First-principles data

Crystal  Symmetry  Functional  Density of states within about 0.4 eV of the Fermi level [states/eV per atom]
YPdAl  P31m, No. 157  DFT (PBE)  0.664